Mn on Si's site in beta-Si3N4 in P63/m (charge 0, spin 3/2, about Cs symmetry, nucleus: N with 2 Si at 1.72 Å and 1 Mn at 1.83 Å, 1.83 Å from the atom with the most spin) was studied in hybrid DFT (HSE06), where its ¹⁴N HFC principal value Aii (lowest in magnitude) equals -0.53 MHz, its principal component of A(¹⁴N) with the second-largest magnitude equals -4.66 MHz, its largest-magnitude principal component of the nitrogen-14 hyperfine interaction equals -8.54 MHz and its core-polarization correction to the ¹⁴N Fermi-contact hyperfine coupling equals 0.15 MHz.